DFT results

Compound & Case & Functional & Remark & log10[k(250 °C)/s⁻¹] for the adsorbed precursor state reacting \\
\hline
hydroxylated monoclinic HfO2(-111) surface with 2.3 terminal and 2.3 bridging OH groups per nm² & reaction O-H* + HfCl4 → O-HfCl3* + HCl at a full inhibitor layer of (dimethylamino)trimethylsilane (bound by SiMe3(NMe2) + H* → SiC3H9* + C2H7N; 3.1 per nm²), lateral cell area 1.31 nm², under 10 Pa of gas & transition-state theory on rev-vdW-DF2//r²SCAN+rVV10 & not checked against measurements; a higher saddle may lie on the way; an unconfirmed saddle; with estimated vibrations & -18.2 \\